Computed values

Compound & Symmetry & System & Method & Remark & Result \\
\hline
Be2CGe & P63/mmc & - & PET-OMat-S (machine-learned potential) & doubtful: it relaxed to a cell whose proportions differ from the given one's by over 8% & lowest optical phonon at the zone centre (negative if imaginary) -211.6 cm⁻¹ \\
Sn3SSe5 & P3m1 & -3% uniaxial strain along [0001] & GGA-PBE & doubtful: the gap is so narrow that the bands may be inverted & electron effective mass 0.25 electron masses \\